Computed values

Crystal; System; Method; Remark; Thermodynamic threshold (T = 0 K) [eV]
the gas-phase dissociative ionization e⁻ + AlBr3(OMe2) → AlBr2(OMe2) + Br⁺ + 2 e⁻; -; ωB97M-V//ωB97X-D3(BJ); not checked against measurements; 16.29
gas-phase dissociative electron attachment e⁻ + Co(allyl)(CO) → Co(CO)⁻ + allyl; -; PBE0-D3(BJ)//ωB97X-D3(BJ); not checked against measurements; 1.88
e + La(SH) → La+ + SH- + e (ion-pair production, gas phase); -; PBE0-D3(BJ)//ωB97X-D3(BJ); "not checked against measurements; an atom's spin-orbit lowering may be too small"; 7.12
the gas-phase dissociative ionization e⁻ + Nb(NtBu)H2 → NbH2⁺ (rearranged) + NtBu + 2 e⁻; -; B2GP-PLYP-D3(BJ)//ωB97X-D3(BJ); not checked against measurements; 13.07
gas-phase dissociative electron attachment e⁻ + SiMeF2 → SiF2⁻ + CH3; -; PBE0-D3(BJ)//ωB97X-D3(BJ); not checked against measurements; 1.49
gas-phase dissociative ionization e⁻ + EtSH → CH2CH2SH⁺ (rearranged) + H + 2 e⁻; parent molecule: ethanethiol; ωB97M-V//ωB97X-D3(BJ); not checked against measurements; 10.90
gas-phase electron-impact dissociative ionization AlH2(SiH3) + e⁻ → H⁺ + AlH(SiH3) + 2e⁻; -; CCSD(T)//ωB97X-D3(BJ); not checked against measurements; 17.11
gas-phase dissociative ionization e⁻ + BMe3(NH3) → BMe3 + NH3⁺ + 2 e⁻; -; PBE0-D3(BJ)//ωB97X-D3(BJ); not checked against measurements; 10.59
the gas-phase ion-pair formation e⁻ + SnCl4(NMe3) → SnCl4⁻ + NMe3⁺ + e⁻; -; B2GP-PLYP-D3(BJ)//ωB97X-D3(BJ); not checked against measurements; 6.12
the gas-phase ion-pair formation e⁻ + Ru(NMe2)3 → Ru(NMe2)2⁺ + NMe2⁻ + e⁻; -; B2GP-PLYP-D3(BJ)//ωB97X-D3(BJ); "not checked against measurements; spin-contaminated"; 8.96
gas-phase NO⁺ formation via e⁻ + Fe(NO)2 → Fe(NO) + NO⁺ + 2e⁻; -; r²SCAN-D4//ωB97X-D3(BJ); "not checked against measurements; a ground state's spin is unsure"; 12.41
gas-phase dissociative ionization e⁻ + ZrCpMe3 → ZrMe3 + Cp⁺ + 2 e⁻; -; ωB97M-V//ωB97X-D3(BJ); not checked against measurements; 12.82